Computed values

formula	space group	system	theory	result
VSc<sub>2</sub>PO<sub>8</sub>	No. 119	(1+1) SL	CHGNet 0.3.0 (machine-learned potential)	Debye temperature Θ<sub>D</sub> from the average sound velocity 535.3 K
AuCoCaSiGe	No. 115	(4+4) SL	PBEsol+DMFT	largest lasting magnetic moment of any d shell in the paramagnetic regime 0.802 μ_B; maximum instantaneous local moment of a d shell 1.542 μ_B; quasiparticle mass enhancement 2.122
AuKCl₄	C2/c	-	AM05	calculated band gap 1.83 eV
In2GaAlSb2As2	Cm	2 + 2 superlattice	LAK	calculated band gap 0.58 eV
Zr<sub>3</sub>SiC	No. 63	-	PET-OMat-S (machine-learned potential)	formation enthalpy -0.84 eV per atom
GaTiZrC	No. 6	(2+2) SL	SevenNet-0 (machine-learned potential)	formation enthalpy -0.75 eV per atom
Ag<sub>2</sub>YbLiP<sub>2</sub>	No. 164	-	hybrid DFT (HSE06)	calculated band gap 0.00 eV
Au<sub>4</sub>Ni<sub>2</sub>RuFe	No. 99	(1+1) SL	DFT (PBEsol)	volume 14.2 Å³ per atom
Hg<sub>2</sub>ZnTeSe<sub>2</sub>	No. 36	-	MACE-MPA-0 (machine-learned potential)	Debye temperature Θ<sub>D</sub> from the average sound velocity 158.0 K
SrH<sub>2</sub>S<sub>2</sub>	-	2D slab, parallel bilayer, H-on-S stacking	HSE12s	calculated E<sub>g</sub>^dir 4.876 eV
BaSb2	P21/m	-	PET-OMat-S (machine-learned potential)	formation enthalpy -0.71 eV per atom
Nb<sub>4</sub>ScZrHf<sub>2</sub>	No. 35	(2+2) SL	vdW-DF2	density of states within about 0.4 eV of the Fermi energy 1.641 states/eV per atom